First-principles data

Formula; System; Functional; Remark; ¹¹⁵In nuclear quadrupole coupling constant (C_Q) [MHz]
underdense amorphous InGaZnO4 of density 4.75 g/cm³; "In atom (bonded to 5 O; 3.56 Å from the defect) at interstitial H (charge -1; as H on metal; nearest metals Ga at 1.6 Å, Zn at 2.4 Å, Ga at 3.3 Å, Zn at 3.4 Å and Zn at 3.5 Å)"; LAK on r²SCAN geometries; "such values missed their lab check, which had only other elements; a learned potential made the glass; usually not the lowest form at this charge"; 334